Task: estimate the r2SCAN result for BaAlAu2Ga intermetallic [I-4m2] (at the lattice parameters of BaMgAu2Ga).
Answer: DOS near EF (about ±0.2 eV) 0.481 states/eV per atom, orientationally averaged unscreened plasma frequency 5.157 eV, ħω_p,ab 5.836 eV, ωp ∥ c 3.417 eV, product of resistivity and electron mean free path, averaged over directions 14.10 10⁻¹⁶ Ω m² and ρλ perpendicular to the c-axis 10.98 10⁻¹⁶ Ω m²

Q: What does HSE06 give for In3AlAs3N [R3m]?
A: The DOS near EF (about ±0.2 eV) is 0.043 states/eV per atom.

Task: estimate the TM result for ZnHfPtPd intermetallic [F-43m] (at the lattice parameters of MgHfPtPd).
Answer: DOS near EF (about ±0.2 eV) 0.528 states/eV per atom and mean Fermi speed 5.708 10⁵ m/s

Task: estimate the PBEsol result for AgPdCuSn [I-4m2].
Answer: DOS near EF (about ±0.2 eV) 0.367 states/eV per atom, mean Fermi speed 8.845 10⁵ m/s, Voigt–Reuss–Hill shear modulus 32.31 GPa, polycrystalline Young's modulus (Hill) 89.88 GPa, C11 158.8 GPa and C12 126.9 GPa

Task: estimate the HSE12+SOC result for Ti3Mo intermetallic [P4/nmm] (remark: doubtful).
Answer: DOS near EF (about ±0.2 eV) 0.946 states/eV per atom

Q: What does PBEsol give for platinum digermanide [Pnnm] (biaxial ε∥ = +1%, (001) plane)?
A: The DOS near EF (about ±0.2 eV) is 0.370 states/eV per atom, the strain-induced change in total energy is 2.982 meV/atom and the mean biaxial stress (tension positive) is 2.753 GPa.

Task: estimate the v2-sregTM result for AuRh3 [P-6m2].
Answer: DOS near EF (about ±0.2 eV) 1.691 states/eV per atom and mean Fermi speed 2.852 10⁵ m/s

Task: estimate the r2SCAN result for Zr4CN3 [Pmmm].
Answer: DOS near EF (about ±0.2 eV) 0.310 states/eV per atom

Q: What does r2SCAN give for MgScNi4 intermetallic [F-43m]?
A: The DOS near EF (about ±0.2 eV) is 0.743 states/eV per atom, the orientationally averaged unscreened plasma frequency is 3.933 eV and the product of resistivity and electron mean free path, averaged over directions is 11.75 10⁻¹⁶ Ω m².

Task: estimate the MS1 result for TaW intermetallic [P4/nmm].
Answer: DOS near EF (about ±0.2 eV) 0.588 states/eV per atom and mean Fermi speed 7.395 10⁵ m/s

Q: What does r2SCAN give for HfZrPb intermetallic [P4/nmm] (at the lattice parameters of HfZrSn)?
A: The DOS near EF (about ±0.2 eV) is 0.657 states/eV per atom.

Task: estimate the HSE06 result for the barium silver silicide BaAgSi3 [I4mm].
Answer: DOS near EF (about ±0.2 eV) 0.180 states/eV per atom

Q: What does vdW-DF-C09 give for the indium antimonide In7Sb2 [P-31m] (remark: doubtful)?
A: The DOS near EF (about ±0.2 eV) is 0.482 states/eV per atom.

Task: estimate the PBEsol result for the zirconium tungsten nitride ZrWN [P31m].
Answer: DOS near EF (about ±0.2 eV) 0.323 states/eV per atom, Voigt–Reuss–Hill shear modulus 146.0 GPa, polycrystalline Young's modulus (Hill) 370.5 GPa, C11 459.6 GPa, C12 143.3 GPa and C13 188.1 GPa

Task: estimate the PBEsol result for ZrAgZnIn intermetallic [P4mm].
Answer: DOS near EF (about ±0.2 eV) 0.473 states/eV per atom, mean Fermi speed 5.236 10⁵ m/s, Voigt–Reuss–Hill shear modulus 41.55 GPa, polycrystalline Young's modulus (Hill) 110.1 GPa, C11 142.5 GPa and C12 81.71 GPa

Task: estimate the PBEsol result for Sc2AuIn intermetallic [P4/mmm] (at 1 GPa).
Answer: DOS near EF (about ±0.2 eV) 0.797 states/eV per atom

Q: What does TM give for Y3Zn2Ga [P4/mmm]?
A: The DOS near EF (about ±0.2 eV) is 0.826 states/eV per atom.

Q: What does AM05 give for GaAl3NAs3 [R3m]?
A: The DOS near EF (about ±0.2 eV) is 0.070 states/eV per atom.

Task: estimate the HSEsol result for Al5P2As2Bi [R3m] (-1.5% equibiaxial strain in (0001), other strain components zero).
Answer: DOS near EF (about ±0.2 eV) 0.050 states/eV per atom, strain-induced change in total energy 6.155 meV/atom and mean biaxial stress (tension positive) -2.850 GPa

Q: What does vdW-DF3-opt1 give for Mg2YSnN [P4/mmm]?
A: The DOS near EF (about ±0.2 eV) is 0.103 states/eV per atom.

Q: What does PBEsol give for PdAu3 intermetallic [Pmm2] (remark: doubtful)?
A: The DOS near EF (about ±0.2 eV) is 0.375 states/eV per atom and the mean Fermi speed is 7.988 10⁵ m/s.

Task: estimate the LDA (VWN)+SOC result for CaCu2Sn [R-3m].
Answer: DOS near EF (about ±0.2 eV) 0.268 states/eV per atom

Task: estimate the PBEsol result for HfTiAu2 [P4mm].
Answer: DOS near EF (about ±0.2 eV) 0.515 states/eV per atom, mean Fermi speed 4.379 10⁵ m/s, Voigt–Reuss–Hill shear modulus 70.42 GPa, polycrystalline Young's modulus (Hill) 184.0 GPa, C11 207.5 GPa and C12 135.8 GPa

Task: estimate the LAK result for the yttrium gallium hydride YGaH6 [R-3m] (+2% equibiaxial strain in (0001), other strain components zero).
Answer: DOS near EF (about ±0.2 eV) 0.049 states/eV per atom

Task: estimate the r2SCAN result for ordered In0.5Al0.5Zn [P4/mmm].
Answer: DOS near EF (about ±0.2 eV) 0.320 states/eV per atom, C11 80.95 GPa, C12 83.83 GPa, C13 44.33 GPa, C33 115.3 GPa and C44 -8.11 GPa

Task: estimate the LDA result for Mg3Cu2 [P-3m1] (on the lattice of Mg3Zn2).
Answer: DOS near EF (about ±0.2 eV) 0.480 states/eV per atom

Q: What does GAM give for Ga3PSb2 [P3m1]?
A: The DOS near EF (about ±0.2 eV) is 0.054 states/eV per atom.

Task: estimate the r2SCAN result for the francium zinc fluoride Fr2ZnF5 [P4/mmm] (uniaxial [110] strain of -2%) (remark: doubtful: the average over energy may be far from the value at the Fermi level itself, and can even change the other way).
Answer: DOS near EF (about ±0.2 eV) 0.877 states/eV per atom

Q: What does r2SCAN give for CaF2-type platinum dialuminide (uniaxially strained by -3.6% along [001], zero transverse strain)?
A: The DOS near EF (about ±0.2 eV) is 0.369 states/eV per atom, the mean Fermi speed is 10.38 10⁵ m/s, the strain-induced change in total energy is 14.05 meV/atom and the uniaxial stress (+ tensile, − compressive) is -7.551 GPa.

Q: What does GAM give for the titanium tungsten boride TiW3B4 [Pmm2]?
A: The DOS near EF (about ±0.2 eV) is 0.337 states/eV per atom.

Task: estimate the HSE06 result for SrCuGa2Sn intermetallic [Imm2] (at the lattice parameters of SrAuGa2Sn).
Answer: DOS near EF (about ±0.2 eV) 0.321 states/eV per atom

Task: estimate the r²SCAN+SOC result for SrLaAgCu intermetallic [F-43m] (at the lattice parameters of CaLaAgCu).
Answer: DOS near EF (about ±0.2 eV) 0.696 states/eV per atom and mean Fermi speed 4.420 10⁵ m/s